According to r2SCAN ΔSCF, Hf on Al's site next to interstitial H in wurtzite AlN in P63mc (charge 0, atom: N with 4 Al at 1.91 to 1.94 Å, 3.0 Å from the defect) (remark: such values missed their lab check) has a core-level N 1s binding-energy shift (relative to the perfect crystal) of 0.31 eV, an initial-state part of the N 1s shift (relative to the perfect crystal) of 0.44 eV and a final-state (screening) part of the N 1s shift (relative to the perfect crystal) of -0.13 eV.
At the PBEsol ΔSCF on HSE06 geometries level, an N atom (bonded to 4 Ga at 1.93 to 1.97 Å; 3.2 Å from the defect's centre; 6.2 Å into the GaN from the interface at the N face (000-1) of GaN) at an N vacancy (charge +1; 6.2 Å into the GaN from the interface at the N face (000-1) of GaN) in a stack of pseudomorphic Al0.25Ga0.75N on GaN(0001) (remark: atoms' shifts narrowly missed their lab check; one small model of the interface; the alloy is an ordered stand-in) shows a core-level N 1s binding-energy shift (relative to the mean line inside the GaN without the defect) of 0.36 eV, an initial-state part of the N 1s shift (relative to the mean line inside the GaN without the defect) of 0.45 eV and a final-state (screening) part of the N 1s shift (relative to the mean line inside the GaN without the defect) of -0.09 eV.
According to r2SCAN ΔSCF on r2SCAN+rVV10 geometries, an N atom (in C7H12HfNS; bonded to 2 C and Hf) of the adsorbed product of the step O-Hf(C5H5)(NMe2)2* + H2S → O-Hf(C5H5)(NMe2)(SH)* + HNMe2 (earlier: HfCp(NMe2)3 binds at O-H and loses NMe2 as HNMe2) on α-cristobalite SiO2(101) with 4.9 single silanols per nm² (coverage 0.61 per nm²) (remark: not checked against measurements; the product may have lower forms) has a core-level N 1s binding-energy shift (relative to N bonded to 2 C and Hf in gaseous HfCp(NMe2)3, a mean over 3 such atoms) of 0.55 eV, an initial-state part of the N 1s shift (relative to N bonded to 2 C and Hf in gaseous HfCp(NMe2)3, a mean over 3 such atoms) of 1.12 eV and a final-state (screening) part of the N 1s shift (relative to N bonded to 2 C and Hf in gaseous HfCp(NMe2)3, a mean over 3 such atoms) of -0.57 eV.
According to r2SCAN ΔSCF, N on O's site next to N on O's site in alpha-quartz GeO2 in P3121 (charge 0, atom: N with 1 N at 1.50 Å and 2 Ge at 1.85 to 1.86 Å, part of the defect) (remark: such values missed their lab check) has a core-level N 1s binding-energy shift (relative to N on O's site at charge -1) of 3.60 eV, an initial-state part of the N 1s shift (relative to N on O's site at charge -1) of 3.52 eV and a final-state (screening) part of the N 1s shift (relative to N on O's site at charge -1) of 0.08 eV.
At the HSE06 ΔSCF on r2SCAN+rVV10 geometries level, an N atom (in C16H41HfN4; bonded to H, 2 C and Hf) of reacted Hf(NEt2)4 (turned into C16H41HfN4 (with H from the slab, on O)) on amorphous Al$_2$O$_3$ surface at a coverage of 7.2 OH per nm² (coverage = 0.45/nm2) (remark: not checked against measurements; one small patch, and a learned potential made the glass; the surface is metastable, as it has a lower form; other products may be lower) shows a core-level N 1s binding-energy shift (relative to N bonded to 2 C and Hf in gaseous Hf(NEt2)4) of 1.69 eV.
At the HSE06 ΔSCF on r2SCAN geometries level, the Ge–Be complex (GeGa–BeGa) in gallium nitride (GaN) (charge 0, atom: N with 1 Ge at 1.86 Å, 1 Be at 1.93 Å and 2 Ga at 1.97 Å, 1.9 Å from the defect) (remark: such values missed their lab check) shows a core-level N 1s binding-energy shift (relative to the perfect crystal) of 0.15 eV.
At the HSE06 ΔSCF on r2SCAN+rVV10 geometries level, an N atom (in C8H25HfN4; bonded to H, 2 C and Hf; donating an H bond to O) of reacted Hf(NMe2)4 (turned into C8H25HfN4 (with H from the slab, on O)) on hydroxylated wurtzite ZnO(10-10) (OH_t 3.0 nm⁻², OH_br 3.0 nm⁻², H$_2$O 3.0 nm⁻²) (coverage = 0.75/nm2) (remark: not checked against measurements; other products may be lower) shows a core-level N 1s binding-energy shift (relative to N bonded to 2 C and Hf in gaseous Hf(NMe2)4) of 1.26 eV.
According to PBEsol ΔSCF on HSE06 geometries, an N atom (bonded to 3 Si at 1.74 to 1.75 Å; 2.8 Å from the defect's centre; 1.4 Å into the amorphous Si4O5N2 from the interface) at a Si dangling bond (backed by three Si, a centre of the Pb family) with N in place of the Si (charge 0; 0.8 Å into the Si from the interface) in a stack of Si4O5N2 on Si(001) (remark: atoms' shifts narrowly missed their lab check; one small model of the interface) has a core-level N 1s binding-energy shift (relative to the mean line inside the amorphous Si4O5N2 without the defect) of 0.00 eV, an initial-state part of the N 1s shift (relative to the mean line inside the amorphous Si4O5N2 without the defect) of 0.49 eV and a final-state (screening) part of the N 1s shift (relative to the mean line inside the amorphous Si4O5N2 without the defect) of -0.49 eV.
At the PBEsol ΔSCF on HSE06 geometries level, an N atom (bonded to 3 Si at 1.71 to 2.06 Å; 3.2 Å from the defect's centre; 3.2 Å into the amorphous Si3N4 from the interface) at an O vacancy (charge -1; spin moment 1 μB; 0.3 Å into the amorphous Si3N4 from the interface) in a stack of layer of SiO$_2$ on top of Si$_3$N$_4$ (remark: atoms' shifts narrowly missed their lab check; one small model of the interface; the mean of any spin-split line; the carrier is trapped on other atoms nearby) shows a core-level N 1s binding-energy shift (relative to the mean line inside the amorphous Si3N4 without the defect) of -1.03 eV.
At the r2SCAN ΔSCF level, the Si–N complex (SiC–NC) in 4H-SiC (4H polytype, charge +1, on the C site with 4 Si at 1.89 Å and the C site with 4 Si at 1.88 to 1.90 Å, atom: N with 4 Si at 1.88 to 1.92 Å, part of the defect) (remark: such values missed their lab check) shows a core-level N 1s binding-energy shift (relative to N on C's site at charge +1) of -0.06 eV, an initial-state part of the N 1s shift (relative to N on C's site at charge +1) of -0.04 eV and a final-state (screening) part of the N 1s shift (relative to N on C's site at charge +1) of -0.02 eV.
According to r2SCAN ΔSCF on r2SCAN+rVV10 geometries, an N atom (bonded to 2 C and Zr) of intact adsorbed Zr(NMe2)4 on adsorbate-free W(110) (coverage = 0.88/nm2) (remark: not checked against measurements; at best metastable, as a reacted form is lower; the hole is probably overscreened in this small cell; a charge-transfer final state, so the main line may lie higher) has a core-level N 1s binding-energy shift (relative to N bonded to 2 C and Zr in gaseous Zr(NMe2)4, after adding the adsorbate-free surface's work function) of 0.24 eV and a final-state (screening) part of the N 1s shift (relative to N bonded to 2 C and Zr in gaseous Zr(NMe2)4, after adding the adsorbate-free surface's work function) of -1.58 eV.
At the HSE06 ΔSCF on r2SCAN+rVV10 geometries level, an N atom (in C9H17N2Zr; bonded to 2 C and Zr; one of 2 alike) of the adsorbed product of the step Ge-H* + ZrCp(NMe2)3 → Ge-Zr(C5H5)(NMe2)2* + HNMe2 on Ge(100)-(2×1), with one H on each dimer atom (coverage 0.78 per nm²) (remark: not checked against measurements; the product may have lower forms) shows a core-level N 1s binding-energy shift (relative to N bonded to 2 C and Zr in gaseous ZrCp(NMe2)3, a mean over 3 such atoms) of -0.13 eV.
According to HSE06 ΔSCF on r2SCAN+rVV10 geometries, an N atom (bonded to 2 C and Si, and to Hf of the surface) of intact adsorbed SiH3(NMe2) on amorphous HfO$_2$ surface at a coverage of 6.7 OH per nm² (coverage = 0.84/nm2) (remark: not checked against measurements; one small patch, and a learned potential made the glass) has a core-level N 1s binding-energy shift (relative to N bonded to 2 C and Si in gaseous SiH3(NMe2)) of -0.41 eV.
At the r2SCAN ΔSCF on r2SCAN+rVV10 geometries level, an N atom (bonded to 2 C and Hf) of intact adsorbed HfCp(NMe2)3 on pristine RuAl(110) (coverage = 1.00/nm2) (remark: not checked against measurements; partly dissociated, with a bond stretched by over 18%; at best metastable, as a reacted form is lower; the hole is probably overscreened in this small cell; a charge-transfer final state, so the main line may lie higher) shows a core-level N 1s binding-energy shift (relative to N bonded to 2 C and Hf in gaseous HfCp(NMe2)3, a mean over 3 such atoms, after adding the adsorbate-free surface's work function) of -0.28 eV and a final-state (screening) part of the N 1s shift (relative to N bonded to 2 C and Hf in gaseous HfCp(NMe2)3, a mean over 3 such atoms, after adding the adsorbate-free surface's work function) of -1.49 eV.
According to PBEsol ΔSCF on r2SCAN+rVV10 geometries, an N atom (in NH2; bonded to 2 H, and to Si of the surface) of reacted NH (turned into NH2 (with H from the slab, on Si)) on Si0.5Ge0.5(100)-(2×1), with one H on each dimer atom (coverage 0.82 per nm²) (remark: not checked against measurements; one random arrangement of the alloy; other products may be lower) has a core-level N 1s binding-energy shift (relative to N bonded to 3 H in gaseous NH3) of -2.46 eV.
At the PBEsol ΔSCF on HSE06 geometries level, an N atom (bonded to 1 H at 1.01 Å and 2 Si at 1.69 to 1.73 Å; 3.2 Å from the defect's centre; 5.0 Å into the amorphous Si3N4 from the other interface) at an N vacancy (charge 0; spin moment 1 μB; 4.2 Å into the amorphous Si3N4 from the interface) in a stack of Si(111) with an overlayer of Si$_3$N$_4$ (remark: atoms' shifts narrowly missed their lab check; one small model of the interface; the mean of any spin-split line; atoms move off their sites) shows a core-level N 1s binding-energy shift (relative to the mean line inside the amorphous Si3N4 without the defect) of 0.01 eV.